First-principles data

HSE06 on r²SCAN+rVV10 geometries predicts that polar orthorhombic (Pca21) HfO2 (clamped to the polar phase's (111) plane at +3% biaxial strain, in its own lowest orientation) (remark: not checked against measurements) has a ΔE relative to the polar Pca2_1 film of 0.0 meV per formula unit.